Within DFT (r2SCAN), Sr2MgBiP (Cmc2_1) is found to have a mean electron effective mass of 0.18 m_e. Within DFT (r2SCAN), InGa3P2As2 (Cm) is found to have a mean electron effective mass of 0.09 m_e. A sheet of Ga2TeSe (P63mc) (2 layers) was studied in DFT (r2SCAN), where its mean electron effective mass equals 0.16 m_e. KSrSb (P6_3/mmc) was studied in HISS (remark: doubtful), where its mean electron effective mass equals 0.32 m_e.